Compound & Space group & System & Functional & Remark & Result \\
\hline
interstitial Ru in amorphous MgAl2O4 & - & net charge +1, Fermi energy at midgap, cell average over ground-state sites & r2SCAN+rVV10 on r2SCAN geometries & not checked against measurements; a learned potential made the glass & heat of solution relative to bulk Ru 3.98 eV; solution energy relative to a free ruthenium atom -2.69 eV \\
MgSiO3 (amorphous) & - & one triplet O2 molecule, lowest-energy site in one cell, centered 2.25 Å from the nearest atom of the pristine glass, shortest contact O–Mg 2.48 Å & rev-vdW-DF2 on r2SCAN+rVV10 geometries & not checked against measurements; a learned potential made the glass; the search can miss sites where the gas takes an electron or reacts & solution energy (relative to the free gas, negative if bound) 0.48 eV \\
RuSi (ruthenium monosilicide) & Pm-3m, #221 & Ir-on-Si substitution, Δμ_i ≤ 0 and vacancy E_f ≥ 0 as the only bounds on the rich limits, no limits from other compounds & PBEsol on r2SCAN geometries & not checked against measurements & defect formation energy of dissolved Ir, Ru-rich chemical potentials, bulk Ir reference 2.20 eV; defect formation energy of dissolved Ir, Si-rich chemical potentials, bulk Ir reference 3.12 eV \\
AuAl2 (purple gold) & Fm-3m, #225 & Pt-on-Al substitution & RPBE on r2SCAN geometries & not checked against measurements & dissolution energy of Pt with elemental bulk Pt and Al as reference states 0.31 eV \\